We ran DFT-r2SCAN on BeInPO4 in Pna2_1 and found that its distance to the convex hull is 0.0 meV per atom, its cohesive energy (E_coh) is 5.33 eV/atom and its calculated density is 4.06 g/cm^3.

We ran DFT-r2SCAN on LiLu(CO3)2 in R-3 and found that its distance to the convex hull is 0.0 meV per atom, its cohesive energy (E_coh) is 6.09 eV/atom and its calculated density is 4.83 g/cm^3.